{"formula": "gas-phase abstraction reaction of F atoms with SiH3N(CH3)2 to give SiH2N(CH3)2 and HF", "xc": "ωB97X-D3(BJ)", "length of the newly formed F–H bond in the second product [Å]": 0.93, "Mayer bond order (MBO) of the newly formed F–H bond in the second product": 0.97, "q_Hirshfeld(F) in product 2 [e]": -0.22}